Simulation summary

## Ba3Sc(CO3)F7 (space group Cmcm), (010) surface, outermost layer a half layer of F, subsurface C
r2SCAN results
outward shift δz of outer F atoms with respect to mid-slab: -0.41 Å